Calculations on double perovskite strontium copper tungstate (+1.5% biaxial (100) strain at constant perpendicular cell length) with DFT (PBEsol) yield a density of states N(E) averaged over approximately E$_{F}$ ± 0.2 eV of 0.307 states/eV per atom, a strain energy of 4.506 meV atom⁻¹ and a mean in-plane stress (negative in compression) of 4.220 GPa.
With HISS, we obtain for Co2 Ga3 Mn1 (space group #123) a density of states N(E) averaged over approximately E$_{F}$ ± 0.2 eV of 0.321 states/eV per atom, a spin polarisation near the Fermi level of -29.83 % and a largest local spin magnetic moment μ$_{spin}$ of 4.465 Bohr magnetons.